{"formula": "C2N2O6S2", "sg": "C2/c", "case": "at a pressure of 6 GPa", "xc": "r2SCAN+D3(BJ)-ATM", "remark": "doubtful", "hole eff. mass (directional harmonic avg.) [m_0]": 4.658}
{"formula": "ZrTiPd2Si2", "sg": "R3m", "case": "+2.4% biaxial strain in the (11-20) plane, other dimensions held", "xc": "r2SCAN", "hole eff. mass (directional harmonic avg.) [m_0]": 0.685, "median optical excitation energy [eV]": 2.711, "ΔE vs. the undeformed cell [meV per atom]": 20.73, "average of the two in-plane principal stresses (tension taken as positive) [GPa]": 7.517}
{"formula": "CTe2", "sg": "P4_2/mnm", "xc": "LDA", "remark": "doubtful", "hole eff. mass (directional harmonic avg.) [m_0]": 0.994}
{"formula": "β-cristobalite SiO2", "sg": "I-42d", "xc": "PBEsol", "hole eff. mass (directional harmonic avg.) [m_0]": 3.365}
{"formula": "ZrP2O6Cl2", "sg": "P-3m1", "xc": "HSE06+D3(BJ)", "remark": "doubtful", "hole eff. mass (directional harmonic avg.) [m_0]": 4.935}
{"formula": "Cd3GeS3Te", "sg": "Amm2", "case": "-4.5% (001) biaxial strain", "xc": "GLLB-SC", "hole eff. mass (directional harmonic avg.) [m_0]": 0.586}
{"formula": "Na6Si2O7", "sg": "P2/c", "case": "+2% (001) biaxial strain, out-of-plane dimension fixed", "xc": "PBEsol", "remark": "doubtful", "hole eff. mass (directional harmonic avg.) [m_0]": 7.008}
{"formula": "fcc Xe", "sg": "Fm-3m", "xc": "PBEsol+D3+SOC", "hole eff. mass (directional harmonic avg.) [m_0]": 1.306}
{"formula": "NiO", "sg": "R-3m", "case": "+1.5% uniaxial deformation along [1-100], cell otherwise fixed", "measured": "unstrained NiO (rocksalt, Fm-3m): hole mass = 6 m_e", "xc": "HSE06", "remark": "doubtful", "hole eff. mass (directional harmonic avg.) [m_0]": 0.895}
{"formula": "Al4Ga2InP7", "sg": "Imm2", "xc": "PBEsol", "hole eff. mass (directional harmonic avg.) [m_0]": 0.328}
{"formula": "Zn3PbSe2Te2", "sg": "Pmm2", "xc": "WC", "remark": "doubtful", "hole eff. mass (directional harmonic avg.) [m_0]": 0.277}
{"formula": "Al5InP2Sb4", "sg": "Cm", "xc": "PBEsol", "hole eff. mass (directional harmonic avg.) [m_0]": 0.173}